| compound | symmetry | system | method | result |
|---|---|---|---|---|
| MnFe2Ni3 | No. 123 | (101) surface, 7.2 Å film | HSE06 | electronic DOS in a window of about ±0.2 eV centered on the Fermi energy 0.340 states/eV per atom; degree of spin polarisation around EF -34.87 %; largest atomic spin magnetic moment 4.041 μ_B |
| CaIn2Te3S | No. 5 | - | r2SCAN | mean atomic volume 32 Å^3/atom |
| Cs3RbS2 | No. 115 | O_S, 1 in 16 | PBEsol | substitution energy 0.5 eV |
| InAl3P4 | No. 6 | Zn_Al (site 2 of 3), 1 in 12 | r2SCAN | calculated widest band gap in the vicinity of the Fermi level 1.815 eV; calculated energy of the lowest unoccupied state relative to the highest occupied state 0.000 eV |
| Ni3AgSn2Bi | Cm | - | r2SCAN+rVV10 | electronic DOS in a window of about ±0.2 eV centered on the Fermi energy 0.512 states/eV per atom |
| TaMoCuAl8 | No. 8 | Cu_Al× (next to 8 Al, 1 Mo and 3 Ta), 33-atom cell | r2SCAN-L | electronic DOS in a window of about ±0.4 eV centered on the Fermi energy 0.281 states/eV per atom |
| ZrV3Mo2N6 | No. 156 | Va_V× (site 2 of 3), 48-atom cell | r2SCAN | electronic DOS in a window of about ±0.4 eV centered on the Fermi energy 0.510 states/eV per atom |
| Ti3Ni4 | No. 148 | - | r2SCAN+rVV10 | electronic DOS in a window of about ±0.4 eV centered on the Fermi energy 0.772 states/eV per atom |